DFT results

| crystal | symmetry | case | method | remark | result |
|---|---|---|---|---|---|
| tetragonal Ti<sub>2</sub>N | P4<sub>2</sub>/mnm | Pd impurity, rich limits from the elemental reference phases or the onset of spontaneous vacancy formation, neglecting secondary compound phases | RPBE on r²SCAN geometries | not checked against measurements | equilibrium activation energy of diffusion as an interstitial, from its most stable site (Ti-rich) 1.59 eV; equilibrium activation energy of diffusion as an interstitial, from its most stable site (N-rich) 3.36 eV |
| Ta4N5 | I4/m | dissolved Na, rich limits set by the pure elements or spontaneous vacancies, ignoring other compounds | r2SCAN | not checked against measurements; this route is in doubt | equilibrium activation energy of diffusion as an interstitial, from its most stable site (Ta-rich) 5.35 eV; equilibrium activation energy of diffusion as an interstitial, from its most stable site (N-rich) 6.29 eV |
| hexagonal ZrB<sub>2</sub> | P6/mmm | Rh impurity, rich limits from the elemental reference phases or the onset of spontaneous vacancy formation, neglecting secondary compound phases | RPBE on r²SCAN geometries | not checked against measurements; may not be converged with the cell's size; this route is in doubt | equilibrium activation energy of diffusion as an interstitial, from its most stable site (Zr-rich) 7.56 eV; equilibrium activation energy of diffusion as an interstitial, from its most stable site (B-rich) 8.68 eV |
| hexagonal MoP | P-6m2 | W impurity, rich limits from the elemental reference phases or the onset of spontaneous vacancy formation, neglecting secondary compound phases | optB86b-vdW on r²SCAN geometries | not checked against measurements; this route is in doubt | equilibrium activation energy of diffusion as an interstitial, from its most stable site (Mo-rich) 8.04 eV; equilibrium activation energy of diffusion as an interstitial, from its most stable site (P-rich) 9.41 eV |